* GeSi2N4 (I-42d), neutral Si-on-Ge antisite, 28-atom cell: LDA computed widest gap near the Fermi level 3.147 eV, computed gap between filled and empty levels 3.147 eV
* RuNi(110) (No. 123), 12.8 Å film: SevenNet-l3i5 (machine-learned potential) surface energy 2.25 J/m²
* ordered Mg$_{0.5}$Cd$_{0.5}$S$_{0.5}$Se$_{0.5}$(11$\bar{2}$0) (No. 156), 16.7 Å film: HSE06@PBE computed smallest direct gap 2.968 eV
* Hf$_2$Nb$_2$C$_2$PN (No. 139): PBE density of states within about 0.4 eV of the Fermi level 0.398 states/eV per atom
* ordered In$_{0.4}$Al$_{0.6}$As(100) (No. 44), 6.2 Å film: MS2 ionization potential 5.37 eV
* ordered W$_{0.5}$Mo$_{0.5}$SSe (No. 6), two-dimensional crystal, 1 layer: rev-vdW-DF2 (remark: doubtful) ionization potential 6.11 eV
* Ti$_2$Ag (No. 139), indium-for-silver substitution (In$_{Ag}$), 1 in 9: SevenNet-l3i5 (machine-learned potential) substitution energy -0.16 eV
* hexagonal delafossite ScCuO$_2$(11$\bar{2}$0), 6.4 Å film: r²SCAN surface energy 1.15 J/m²